Within r2SCAN, the GdFeO3-type LaTiO$_3$ (101) surface is found to have a work function of 2.70 eV.
Within r2SCAN, the Cu$_3$SeBr$_2$ (010) surface in Imm2 is found to have a work function of 5.34 eV.
the V$_5$Ge$_3$ (211) surface in I4/mcm was studied in r2SCAN, where its work function equals 4.51 eV.
Within r2SCAN, the Ca$_3$Ni$_4$Si$_4$ (107) surface in Immm (no spin) is found to have a work function of 3.74 eV.